| Crystal | Case | Method | Remark | E_rel vs. AbBcBbA BcCaCcB stacking [meV per unit cell] | d_int (distance between the layers' facing atomic planes) [Å] | Change in electrostatic potential from the bottom vacuum to the top vacuum [mV] |
|---|---|---|---|---|---|---|
| bilayer of WSiGeN4 (N-Ge-N-W-N-Si-N from the bottom) on MoSi2N4 midway between AbBcBbA BcCaCcB and AbBcBbA CaAbAaC stacking | anion positions in capital letters, lowest plane first, strained to remove the lattice mismatch | rev-vdW-DF2 | not checked against measurements | 14.11 | 3.035 | 557.9 |